DFT (r2SCAN) gives AlFe2Tm6 [Immm] a mass of Al taken up in step 1 relative to initial sample mass of 4.1 %.